| Compound | System | Method | Remark | Result |
|---|---|---|---|---|
| amorphous SiO2 with 4.1 OH per 100 Å² of surface | reaction O-H* + MoCl5 → O-MoCl4* + HCl at a full inhibitor layer of butylphosphonic acid (bound by BuPO3H2 + OH* → PC4H10O3* + H2O; 3.4 per nm²), 10 Pa gas pressure, 1.45 nm² cell | transition-state theory on rev-vdW-DF2//r2SCAN+rVV10 | not checked against measurements; a higher saddle may lie on the way; from a constrained structure, not a true saddle; one patch of a glass that a learned potential made; the slab has a lower form; with estimated vibrations | log10 of the rate constant of the reaction from the adsorbed state in s⁻¹ (400 °C) -9.3 |
| NH2/NH-terminated amorphous Si3N4 (4.3 NH2/nm², 4.3 NH/nm²) | reaction N-H* + MoO2(acac)2 → N-MoO(OH)(acac)2* (MoO2(acac)2 = bis(acetylacetonato)dioxomolybdenum), 10 Pa gas pressure, 2.33 nm² cell | transition-state theory on rev-vdW-DF2//r2SCAN+rVV10 | this method missed its lab check on sticking probabilities; its edge-sharing tetrahedra may be unusually reactive; one patch of a glass that a learned potential made; the slab has a lower form; with estimated vibrations | log10 of the rate constant of the reaction from the adsorbed state in s⁻¹ (250 °C) 5.3 |
| pristine Ru(0001) | reaction [C4H9S]* + RuCp2 → C5H5* + [C4H9S]Ru(C5H5) (RuCp2 = bis(cyclopentadienyl)ruthenium) at a full inhibitor layer of butanethiol (bound by BuSH → C4H9S* + ½ H2; 5.7 per nm²), less one molecule per cell,, 10 Pa gas pressure, 1.57 nm² cell | transition-state theory on rev-vdW-DF2//r2SCAN+rVV10 | not checked against measurements; from a constrained structure, not a true saddle; includes a rearrangement of the surface; the top may be a constrained point on the way into the layer; with estimated vibrations | log10 of the rate constant of the reaction from the adsorbed state in s⁻¹ (250 °C) -13.3 |
| amorphous Al2O3 with 7.2 OH per 100 Å² of surface | reaction O-H* + MoCl5 → O-MoCl4* + HCl at a full inhibitor layer of methanethiol (bound by MeSH + OH* → CH3S* + H2O; 4.5 per nm²), less one molecule per cell,, 10 Pa gas pressure, 1.11 nm² cell | transition-state theory on HSE06-D3(BJ)//r2SCAN+rVV10 | not checked against measurements; an unconfirmed saddle; one patch of a glass that a learned potential made; the slab has a lower form; with estimated vibrations | log10 of the rate constant of the reaction from the adsorbed state in s⁻¹ (400 °C) -3.4 |